- polar o-HfO2 with 6.25% of the cations replaced by Sc and 1.56% of the O sites left vacant as compensation, ε = -1% (biaxial), (001) film, Hf30Sc2O63 SQS supercell, uniform P reversal, spacer and polar layers trading places: DFT-r2SCAN (remark: not checked against measurements) ferroelectric switching barrier 72.3 meV per formula unit, E_reversed − E_initial (dopants fixed in place) 14.6 meV per formula unit, c-axis spontaneous polarization, half the polarization change on switching 51.5 μC cm⁻²
- hafnium zirconate (Pc), H(i)–Ta(Hf) center, net magnetization 0 μB (q = -2), 1 μB (q = -3): HISS (remark: the host also self-traps holes; such values missed their lab check) photon energy of vertical emission on hole capture at charge -3, if radiative 4.96 eV
- gallium mononitride, Ge(Ga)–Cd(Ga) center, charge +1, spin 1/2, about C1 symmetry, nucleus: Cd with 4 N at 2.13 to 2.27 Å, part of the defect, 2.27 Å from the atom with the most spin: DD-PBE0 on HSE06 geometries (remark: the isotropic part lacks core polarization) isotropic part of the hyperfine interaction with cadmium-111 388 MHz, axial part (A∥ − a_iso)/2 of the cadmium-111 hyperfine interaction -44.5 MHz
- parallel bilayer of CdBr2 in AbC CaB stacking, stacking listed bottom to top, anions in uppercase: rev-vdW-DF2 (remark: not checked against measurements; sensitive to the choice of valence shells) E_rel (reference: AbC AbC stacking) 61.71 meV per unit cell, vertical distance between the nearest atomic planes of adjacent layers 3.819 Å
- wet-etch step in which HF in water breaks the Si–Si bond of the SiH3-SiH3 model of silicon, 4 additional explicit water molecules, 1 M etchant, associative mechanism: ωB97M-V/SMD//B3LYP-D4 (remark: this method missed its lab check; the change with temperature is unreliable; a structure keeps a stray imaginary mode) ΔG‡(80 °C, largest rise from reactants or any earlier minimum) 105.6 kJ mol⁻¹, log₁₀(k_TST/s⁻¹) per bond (80 °C, [etchant] = 1 M) -2.7
- near-surface diffusion of N deeper into Si/Ti-terminated Ti5Si3(0001), weakest-bound N_ads of 5 per cell (10.4 atoms nm⁻²), starting in the first 2.15 Å below the surface and ending 2.15–4.3 Å below it, both at minimum-energy sites, coadsorbates staying on the surface: RPBE on rescaled rev-vdW-DF2 geometries (remark: not checked against measurements; metastable, as a structure with one of the layer's atoms under the surface lies lower; a lower minimum on the outer side makes the barrier from there higher; not the effective barrier, as the route passes a lower minimum that would trap the atom) energy of the saddle point relative to the starting site, without zero-point energy 2.36 eV
- a-In-Ga-O (cation ratio In:Ga = 3:1), O atom (neighbours Ga at 1.97 Å (which has 5 O), Ga at 2.05 Å (6 O), In at 2.33 Å (6 O), In at 2.33 Å (6 O)), sample 6, generated by quenching, no defect introduced, smeared by 1 eV, energy axis anchored to the peak position measured for ZnO: LAK with a full core hole on r2SCAN geometries (remark: such values missed their lab check; a learned potential made the glass) onset energy of the oxygen K-edge NEXAFS spectrum at the 0.25 Mb level 531.76 eV, centroid energy of the O K-edge absorption spectrum between 528 and 548 eV 538.62 eV, O K-edge XANES peak energy (peak 1 of 3) 535.0 eV, O K-edge absorption peak energy (2nd of 3 peaks) 537.3 eV, E_peak (O K-edge absorption, peak 3 of 3) 540.0 eV
- hydroxylated α-Al2O3(0001), with 5.1 terminal OH and 5.1 bridging OH per nm², reaction O-H* + AlCl3 → O-AlCl2* + HCl (first ligand exchange), 1.37 nm² cell: RPBE//r2SCAN+rVV10 (remark: not checked against measurements; includes a rearrangement of the surface; other bonds change too) adsorption energy prior to reaction (negative values indicate binding) -0.43 eV
- hydroxylated wurtzite ZnO(0001), with 5.6 bridging OH per nm², ordered monolayer of the silanetriol C10H7F17O3Si (O-H* + R-Si(OH)3 → O-Si(OH)2R* + H2O, R = 1H,1H,2H,2H-perfluorodecyl): rev-vdW-DF2 (remark: this kind of calculation missed its lab check; the polar slab has an unscreened field; the silanes aren't cross-linked; at one density or more, protons moved, so the layer isn't quite the equation's product; at one density or more, includes a rearrangement of the surface) SAM packing density with the lowest energy per adsorbate (2.22 vs 2.77 vs 3.7) 2.77 molecules/nm²
- AlN(10-10) surface with each top-layer Al capped by one OH and each top-layer N by one H, band of the symmetric N-C stretch of CH3 bonded to N (mixed with the rock of CH3 bonded to N; 3 modes per cell) at the reacting site after the step O-H* + Hf(NMe2)4 → O-Hf(NMe2)3* + HNMe2, cell area 0.9 nm²: DFT-PBEsol (remark: the product may have lower forms) mean length of the bonds involved in the stretch 1.443 Å
- β-trisilicon tetranitride, Si(N)–Ge(Si) center, charge +2, spin 1/2, on the N site with 3 Si at a mean 1.74 Å, about Cs symmetry, nucleus: N with 3 Si at 1.74 to 1.75 Å, 2.74 Å from the atom with the most spin, mean of 2 alike: DFT-HSE06 p-projected spin magnetization within the atom's PAW sphere 0.048 electrons
- an O vacancy near the interface of amorphous ZrO2 on amorphous Al2O3, 0.1 Å into the amorphous Al2O3 from interface 1, total charge +2, reaction: H in the O vacancy + H on a nearby anion → the vacancy + H2: DFT-r2SCAN (remark: one path at one site in one model; may include a change elsewhere in the stack; only H's modes are counted, with one too many at the saddle; not checked against measurements) ΔE_ZPE‡ (forward, H) -0.075 eV, change in forward barrier height due to zero-point energy, deuterated -0.053 eV, ΔE_ZPE,rev (H) 0.013 eV, change in reverse barrier height due to zero-point energy, D case 0.009 eV, zero-point energy contribution to ΔE of reaction, with hydrogen -0.087 eV, difference in zero-point energy between products and reactants, with deuterium -0.062 eV
- 2H-WSe2 (P63/mmc), interstitial H, net spin 0 μB at charge +1 and 1 μB at charge 0: DFT-HSE06 (remark: from an extrapolated curve; such barriers missed their lab check, and real ones can be far lower) height of the crossing point above the initial-state minimum in the configuration coordinate diagram, electron capture at q = +1 0.01 eV, ΔE_b for e⁻ capture (Marcus), initial charge state +1 0.00 eV, non-radiative hole-capture barrier by Marcus theory, starting from charge state 0 0.64 eV
- the gas-phase dissociative ionization e⁻ + SbCl3(OMe2) → SbCl3 + Me2O⁺ + 2 e⁻: B2GP-PLYP-D3(BJ)//ωB97X-D3(BJ) (remark: not checked against measurements) thermodynamic threshold (T = 0 K) 10.23 eV
- baddeleyite-type hafnium(IV) oxide, Sc(Hf)–N(O) center, charge -1, spin 1/2, on the O site with 4 Hf at a mean 2.20 Å, about C1 symmetry, nucleus: N with 3 Hf at 2.13 to 2.19 Å and 1 Sc at 2.53 Å, part of the defect and with the most spin: DFT-HSE06 (remark: this charge is never the stable one) p-projected spin magnetization within the atom's PAW sphere 0.505 electrons
- otherwise hydrogen-covered silicon (111) face, band of the Si-H stretch of SiH bonded to three Si (2 modes per cell) beside the reacting site before the step B2H6(g) → BH3* + BH3(g) (at two neighbouring top atoms (bare Si and bare Si)), cell area 1.2 nm²: rev-vdW-DF2 mean length of the bonds involved in the stretch 1.508 Å
- CH3CH2I* on CO-precovered Mo(110), 10.7 CO nm⁻², surface cell area 1.12 nm²: rev-vdW-DF2 d_min(I–Mo), adsorbate I to surface Mo 2.83 Å, d_max(C-H) within the adsorbate 1.10 Å, r(C–C) within the adsorbate 1.50 Å, internal C-I bond length of the adsorbate 2.26 Å
- cation-deficient wurtzite Zn0.67Mg0.33O with 2.08% of cation sites vacant to compensate In on 4.17% of cation sites, zero external stress, random alloy modelled by one Zn29Mg16In2O48 SQS: r2SCAN+rVV10 mean Z* of O normal to the c axis -1.97 e, mean transverse (Born) effective charge Z*_T of O for displacement and polarization along c -2.03 e
- normal Si-O bond in the near-interface region of the SiO2/4H-SiC(11-20) stack, 0.2 Å into the 4H-SiC from interface 1, total charge 0, reaction: Si-O + H2O → Si-OH + H-O: r2SCAN + harmonic transition-state theory (remark: one path at one site in one model; may include a change elsewhere in the stack; the products have a lower arrangement; only H's modes are counted, with one too many at the saddle; no tunnelling; not checked against measurements) hydrogen/deuterium rate ratio of the back reaction at 125 °C 1.0, hydrogen/deuterium rate ratio of the back reaction at 400 °C 1.0
- (111) BaTiO3/BaZrO3 perovskite SL, 1 and 1 cation planes in turn, stress-free, space group Fm-3m, pseudocubic axes a ≤ b ≤ c, single domain at 0 K and fixed strain: DFT (LDA) (remark: the same calculation in r2SCAN+rVV10 missed its lab check) out-of-plane ε_r between E = ±1 MV/cm 82.3, ΔP_⊥ at an out-of-plane field of 1 MV/cm 7.20 μC cm⁻², stored energy density ∫E dP from 0 to 1 MV/cm normal to the layers 3.52 J/cm³
- wurtzite GaN co-doped with Sr (8.33% of cation sites) and Si (8.33% of cation sites), σ = 0, Ga40Sr4Si4N48 SQS (one configuration), homogeneous P reversal, wurtzite → h-BN-like → inverted wurtzite: DFT (LDA) (remark: not checked against measurements) ferroelectric switching barrier 437.9 meV per formula unit, E_reversed − E_initial (dopants fixed in place) -0.5 meV per formula unit, c-axis spontaneous polarization, half the polarization change on switching 133.3 μC cm⁻²
- the reaction Al(CH2CHCH2)Cl* → AlCl* + CH2CHCH2* on Al-terminated Ni2Al3(10-11): harmonic transition-state theory on RPBE//rev-vdW-DF2 log10 k_fwd (s⁻¹) at 200 °C 7.5, log10 k_fwd (s⁻¹) at 300 °C 8.6, log10 k_fwd (s⁻¹) at 400 °C 9.4, log10 of the reverse rate coefficient in s⁻¹ per surface site at 300 °C, for unit coverages of the reacting species 2.9
- the gas-phase ligand exchange B(CH3)3 + GeH4 → BH(CH3)2 + GeH3CH3: ωB97M-V//ωB97X-D3(BJ) Eckart tunneling correction factor for the highest transition state at 100 °C 1.1, Eckart tunneling correction factor for the highest transition state at 200 °C 1, Eckart tunneling correction factor for the highest transition state at 300 °C 1, Eckart tunneling correction factor for the highest transition state at 400 °C 1
- Si3H8* → SiH3SiH2* + SiH3* on Si-terminated NbSi2(10-12) with 3.9 N(CH3)2 nm⁻² preadsorbed, surface cell area 1.53 nm²: harmonic transition-state theory on optB88-vdW//rev-vdW-DF2 (remark: the same calculation in rev-vdW-DF2 missed its lab check on clean surfaces' barriers; the surface itself rearranges; the layer rearranges into a higher form than its reference, and a lower one may exist; an adsorbed state may be short-lived; only an estimate, as no saddle converged) log10 of the reverse rate coefficient in s⁻¹ per surface site at 300 °C, for unit coverages of the reacting species -3.4